Nb₂MnRu (Fm3̄m) / DFT (PBEsol) / mean Fermi speed: 3.061 10⁵ m/s / polycrystalline shear modulus in the Voigt-Reuss-Hill approximation: 68.42 GPa / Hill-averaged Young's modulus: 188.0 GPa / stiffness matrix element C11: 336.4 GPa / stiffness matrix element C12: 204.0 GPa / stiffness matrix element C44: 69.95 GPa
CuAgBr₂Cl₂ (C2) / rVV10 (remark: not the ground state) / computed electronic band gap: 0.00 eV
Sb₆S₃Se₂Te₄ (Cm) / SG4 (remark: doubtful: the gap is so narrow that the bands may be crossed or inverted) / computed electronic band gap: 0.07 eV
ordered Zr₀.₂₅Ti₀.₇₅B (Pmm2) / r2SCAN meta-GGA / electron-phonon coupling constant λ: 0.467 / conduction-electron mean free path at 300 K: 3.863 nm
YBi₃O₂S₄ (Cm) / DFT (PBEsol) / polycrystalline shear wave velocity: 1.972 km s⁻¹ / elastic Debye temperature θ_D: 240.6 K
Li₃SbSe₂Te₂ (Cmm2) / MACE-MPA-0 (machine-learned potential) / heat of formation: -0.62 eV atom⁻¹
BaSrAuGa (R3m), on the lattice of BaSrIrGa / DFT-LDA / electronic DOS in a window of about ±0.2 eV centered on the Fermi energy: 0.891 states/eV per atom / mean Fermi speed: 2.863 10⁵ m/s
η-AuSn4 (Ccce), +1.6% biaxial strain in the (010) plane, other dimensions held / HSE06 hybrid DFT / electronic DOS in a window of about ±0.2 eV centered on the Fermi energy: 0.408 states/eV per atom / energy relative to the unstrained structure: 4.823 meV/atom / mean in-plane stress σ_∥ (positive = tensile): 1.906 GPa